We ran HSE on Mg on Ga's site next to Zn on Ga's site in zinc-blende GaP (F-43m) (charge -1, spin 1/2, about Cs symmetry, nucleus: Ga with 4 P at 2.32 to 2.37 Å, 2.32 Å from the atom with the most spin, mean of 2 alike) (remark: probably depends on the cell's size; the isotropic part lacks core polarization) and found that its isotropic ⁶⁹Ga hyperfine coupling a is -45.6 MHz and its axial ⁶⁹Ga hyperfine coupling b (A∥ = a + 2b) is -1.06 MHz.
When Si substituting for Ga near the interface of Al2O3 on GaN(0001) (0.9 Å inside GaN from interface 1, Al2O3/GaN on the (0001) Ga face) is calculated with r²SCAN (remark: one site in one model; shallow levels aren't counted), the stable charge across the gap of GaN is 1 e.
When an interstitial Cu atom adjacent to Hf-site Ca in baddeleyite-type hafnia (charge 0, spin 1/2, about C1 symmetry, nucleus: O with 1 Cu at 1.94 Å and 3 Hf at 2.15 to 2.21 Å, 1.94 Å from the atom with the most spin) is calculated with HSE, the principal ¹⁷O hyperfine value (smallest in size) is -26.2 MHz, the principal ¹⁷O hyperfine value (middle in size) is -26.4 MHz, the principal ¹⁷O hyperfine value (largest in size) is -72.4 MHz and the core-polarization part of the isotropic ¹⁷O hyperfine coupling is 12.1 MHz.
When an In atom (bonded to 5 O and 1 H; to 5 O without the defect; 1.96 Å from the defect) at an O vacancy with one H 3.5 Å away (charge -1; as H on metal; the missing O was bonded to 2 In and 1 Zn; the metals nearest to the vacant site are In at 1.6 Å, Zn at 1.7 Å, Zn at 1.8 Å, In at 3.6 Å and Zn at 4.0 Å) in amorphous In-Ga-Zn oxide (In:Ga:Zn = 2:1:2) is calculated with HSE06 on r2SCAN geometries (remark: such values missed their lab check, which had only other elements; a learned potential made the glass; metals trap two of the electrons, and in HSE06 such forms are almost never as stable as charge +1), the quadrupole coupling C_Q of ¹¹⁵In is -125 MHz.
When boron arsenide (BAs) (F-43m, #216) (under isotropic tensile stress) is calculated with r²SCAN, the strain energy (at 0.8% mean linear strain) is 3.4 meV/atom, the strain energy (at 2% mean linear strain) is 20.3 meV/atom, the strain energy (at 4% mean linear strain) is 76.4 meV/atom, the strain energy (at 6% mean linear strain) is 161.8 meV/atom, the strain energy (at 8% mean linear strain) is 270.9 meV/atom and the strain energy (at 10% mean linear strain) is 398.8 meV/atom.
We ran B2GP-PLYP-D3(BJ)//ωB97X-D3(BJ) on the gas-phase dissociative electron attachment e⁻ + S(NEt2)2 → S(NEt2) + NEt2⁻ (remark: not checked against measurements) and found that its thermochemical threshold energy at 0 K is 1.24 eV.
When an O atom (bonded to 3 Ga; 2.56 Å from the defect) at an O vacancy (charge 0; the missing O was bonded to 4 Ga; nearest metals Ga at 2.0 Å, Ga at 2.1 Å, Ga at 2.3 Å, Ga at 2.3 Å and Ga at 3.1 Å) in am-Ga2O3 is calculated with HSE06 on r2SCAN geometries (remark: such values missed their lab check; a learned potential made the glass), the quadrupole coupling C_Q of ¹⁷O is 5.60 MHz.
We ran r²SCAN on Mg on a lattice site in c-silicon (total spin moment of 1 μB in the -1 charge state and 0 μB in the -2 charge state) (remark: from an extrapolated curve; such values missed their lab check) and found that its relaxation energy (charge -1, from the geometry of charge -2) is 0.06 eV and its Huang Rhys factor (charge -1, from the geometry of charge -2) is 2.6.